DFT results

compound; space group; functional; result
C20H28AuS6; P-1, #2; r²SCAN+rVV10; "ε2 at 3 eV excluding the intraband (Drude) term 0.47; ε2 at 5 eV excluding the intraband (Drude) term 1.2"
Hf2N; P42/mnm; r2SCAN meta-GGA; "ε2 at 3 eV excluding the intraband (Drude) term 11; ε2 at 5 eV excluding the intraband (Drude) term 7.4"
YNiIn; P-62m, #189; r2SCAN meta-GGA; "ε2 at 0.5 eV excluding the intraband (Drude) term 35; ε2 at 0.75 eV excluding the intraband (Drude) term 32; ε2 at 1 eV excluding the intraband (Drude) term 34; ε2 at 1.25 eV excluding the intraband (Drude) term 21; ε2 at 1.5 eV excluding the intraband (Drude) term 19; ε2 at 2 eV excluding the intraband (Drude) term 18"
Nb2GaSb3; P-4m2, #115; r2SCAN meta-GGA; "ε2 at 0.5 eV excluding the intraband (Drude) term 16; ε2 at 0.75 eV excluding the intraband (Drude) term 24; ε2 at 1 eV excluding the intraband (Drude) term 14; ε2 at 1.25 eV excluding the intraband (Drude) term 13; ε2 at 1.5 eV excluding the intraband (Drude) term 13; ε2 at 2 eV excluding the intraband (Drude) term 18"
MgNi2As2; C2/m, #12; r2SCAN meta-GGA; "ε2 at 3 eV excluding the intraband (Drude) term 12; ε2 at 5 eV excluding the intraband (Drude) term 9.1"
AcCu2Al; R-3m, #166; r2SCAN meta-GGA; "ε2 at 0.5 eV excluding the intraband (Drude) term 46; ε2 at 0.75 eV excluding the intraband (Drude) term 40; ε2 at 1 eV excluding the intraband (Drude) term 34; ε2 at 1.25 eV excluding the intraband (Drude) term 25; ε2 at 1.5 eV excluding the intraband (Drude) term 22; ε2 at 2 eV excluding the intraband (Drude) term 13"
Ti3Pt2Ga; P4/mmm, #123; r2SCAN meta-GGA; "ε2 at 3 eV excluding the intraband (Drude) term 15; ε2 at 5 eV excluding the intraband (Drude) term 12"
La2CoAl4Ge2; I4/mmm, #139; r2SCAN meta-GGA; "ε2 at 0.5 eV excluding the intraband (Drude) term 14; ε2 at 0.75 eV excluding the intraband (Drude) term 18; ε2 at 1 eV excluding the intraband (Drude) term 23; ε2 at 1.25 eV excluding the intraband (Drude) term 25; ε2 at 1.5 eV excluding the intraband (Drude) term 20; ε2 at 2 eV excluding the intraband (Drude) term 16"
Hf2ZrNbO; P4/mmm, #123; r2SCAN meta-GGA; "ε2 at 0.5 eV excluding the intraband (Drude) term 35; ε2 at 0.75 eV excluding the intraband (Drude) term 38; ε2 at 1 eV excluding the intraband (Drude) term 42; ε2 at 1.25 eV excluding the intraband (Drude) term 43; ε2 at 1.5 eV excluding the intraband (Drude) term 32; ε2 at 2 eV excluding the intraband (Drude) term 23"
EuRu2P2; I4/mmm; r2SCAN meta-GGA; "ε2 at 0.5 eV excluding the intraband (Drude) term 32; ε2 at 0.75 eV excluding the intraband (Drude) term 29; ε2 at 1 eV excluding the intraband (Drude) term 17; ε2 at 1.25 eV excluding the intraband (Drude) term 13; ε2 at 1.5 eV excluding the intraband (Drude) term 18; ε2 at 2 eV excluding the intraband (Drude) term 13"
Ba2MgPd4Bi3; P-4m2; r²SCAN+rVV10; "ε2 at 0.5 eV excluding the intraband (Drude) term 56; ε2 at 0.75 eV excluding the intraband (Drude) term 33; ε2 at 1 eV excluding the intraband (Drude) term 21; ε2 at 1.25 eV excluding the intraband (Drude) term 19; ε2 at 1.5 eV excluding the intraband (Drude) term 18; ε2 at 2 eV excluding the intraband (Drude) term 9.6"
ZrW4Mo5; P4/mmm, #123; r2SCAN meta-GGA; "ε2 at 3 eV excluding the intraband (Drude) term 23; ε2 at 5 eV excluding the intraband (Drude) term 21"
CaLa2Mg5; I4/mmm, #139; r2SCAN meta-GGA; "ε2 at 3 eV excluding the intraband (Drude) term 9.2; ε2 at 5 eV excluding the intraband (Drude) term 2.5"
SrPdCuSi2; I-4m2; r2SCAN meta-GGA; "ε2 at 3 eV excluding the intraband (Drude) term 9.7; ε2 at 5 eV excluding the intraband (Drude) term 6.4"
Ta2PtC; R-3m, #166; r2SCAN meta-GGA; "ε2 at 0.5 eV excluding the intraband (Drude) term 35; ε2 at 0.75 eV excluding the intraband (Drude) term 38; ε2 at 1 eV excluding the intraband (Drude) term 42; ε2 at 1.25 eV excluding the intraband (Drude) term 26; ε2 at 1.5 eV excluding the intraband (Drude) term 22; ε2 at 2 eV excluding the intraband (Drude) term 21"
Np2AsON; P3m1, #156; r2SCAN meta-GGA; "ε2 at 3 eV excluding the intraband (Drude) term 9.0; ε2 at 5 eV excluding the intraband (Drude) term 6.3"
Ba2AuZn3; Fmmm, #69; r2SCAN meta-GGA; "ε2 at 3 eV excluding the intraband (Drude) term 3.1; ε2 at 5 eV excluding the intraband (Drude) term 4.3"
Pd8Bi2As; P4/mmm, #123; r2SCAN meta-GGA; "ε2 at 0.5 eV excluding the intraband (Drude) term 50; ε2 at 0.75 eV excluding the intraband (Drude) term 33; ε2 at 1 eV excluding the intraband (Drude) term 29; ε2 at 1.25 eV excluding the intraband (Drude) term 34; ε2 at 1.5 eV excluding the intraband (Drude) term 37; ε2 at 2 eV excluding the intraband (Drude) term 26"
LaAgZnGe2; I-4m2, #119; r2SCAN meta-GGA; "ε2 at 0.5 eV excluding the intraband (Drude) term 27; ε2 at 0.75 eV excluding the intraband (Drude) term 23; ε2 at 1 eV excluding the intraband (Drude) term 23; ε2 at 1.25 eV excluding the intraband (Drude) term 21; ε2 at 1.5 eV excluding the intraband (Drude) term 18; ε2 at 2 eV excluding the intraband (Drude) term 17"
Fe5Si; Cmmm, #65; r2SCAN meta-GGA; "ε2 at 0.5 eV excluding the intraband (Drude) term 71; ε2 at 0.75 eV excluding the intraband (Drude) term 45; ε2 at 1 eV excluding the intraband (Drude) term 36; ε2 at 1.25 eV excluding the intraband (Drude) term 30; ε2 at 1.5 eV excluding the intraband (Drude) term 27; ε2 at 2 eV excluding the intraband (Drude) term 20"
ScFePt6; P4/mmm; r2SCAN meta-GGA; "ε2 at 3 eV excluding the intraband (Drude) term 20; ε2 at 5 eV excluding the intraband (Drude) term 8.8"
Ti3Zn; Pm-3n, #223; r2SCAN meta-GGA; "ε2 at 3 eV excluding the intraband (Drude) term 10; ε2 at 5 eV excluding the intraband (Drude) term 9.6"
NbV2Mo; Pmma, #51; r2SCAN meta-GGA; "ε2 at 3 eV excluding the intraband (Drude) term 22; ε2 at 5 eV excluding the intraband (Drude) term 12"
Y2MgPt3Si4; P-4m2, #115; r2SCAN meta-GGA; "ε2 at 3 eV excluding the intraband (Drude) term 12; ε2 at 5 eV excluding the intraband (Drude) term 8.7"
In3GaTe4; I-42m; r²SCAN+rVV10; "ε2 at 0.5 eV excluding the intraband (Drude) term 0.05; ε2 at 0.75 eV excluding the intraband (Drude) term 0.13; ε2 at 1 eV excluding the intraband (Drude) term 0.99; ε2 at 1.25 eV excluding the intraband (Drude) term 2.2; ε2 at 1.5 eV excluding the intraband (Drude) term 4.2; ε2 at 2 eV excluding the intraband (Drude) term 7.7"
Ba2AgSi3; Fmmm; r2SCAN meta-GGA; "ε2 at 0.5 eV excluding the intraband (Drude) term 6.3; ε2 at 0.75 eV excluding the intraband (Drude) term 17; ε2 at 1 eV excluding the intraband (Drude) term 21; ε2 at 1.25 eV excluding the intraband (Drude) term 12; ε2 at 1.5 eV excluding the intraband (Drude) term 9.8; ε2 at 2 eV excluding the intraband (Drude) term 11"
Au3GeSb2; I4/mmm, #139; r2SCAN meta-GGA; "ε2 at 0.5 eV excluding the intraband (Drude) term 78; ε2 at 0.75 eV excluding the intraband (Drude) term 115; ε2 at 1 eV excluding the intraband (Drude) term 57; ε2 at 1.25 eV excluding the intraband (Drude) term 36; ε2 at 1.5 eV excluding the intraband (Drude) term 29; ε2 at 2 eV excluding the intraband (Drude) term 20"
ZnSc5S8; F-43m, #216; r2SCAN meta-GGA; "ε2 at 0.5 eV excluding the intraband (Drude) term 0.75; ε2 at 0.75 eV excluding the intraband (Drude) term 1.1; ε2 at 1 eV excluding the intraband (Drude) term 0.87; ε2 at 1.25 eV excluding the intraband (Drude) term 0.20; ε2 at 1.5 eV excluding the intraband (Drude) term 0.54; ε2 at 2 eV excluding the intraband (Drude) term 0.73"
Sr2Ag9Zn6; P6/mmm, #191; r2SCAN meta-GGA; "ε2 at 3 eV excluding the intraband (Drude) term 5.4; ε2 at 5 eV excluding the intraband (Drude) term 4.2"
CaMg2In5; I4/mmm, #139; r2SCAN meta-GGA; "ε2 at 3 eV excluding the intraband (Drude) term 6.4; ε2 at 5 eV excluding the intraband (Drude) term 2.4"
Ca2Pt4GaAl3; P-4m2, #115; r2SCAN meta-GGA; "ε2 at 0.5 eV excluding the intraband (Drude) term 101; ε2 at 0.75 eV excluding the intraband (Drude) term 70; ε2 at 1 eV excluding the intraband (Drude) term 35; ε2 at 1.25 eV excluding the intraband (Drude) term 28; ε2 at 1.5 eV excluding the intraband (Drude) term 22; ε2 at 2 eV excluding the intraband (Drude) term 12"
CaMgGa3; I-4m2, #119; r2SCAN meta-GGA; "ε2 at 3 eV excluding the intraband (Drude) term 19; ε2 at 5 eV excluding the intraband (Drude) term 5.7"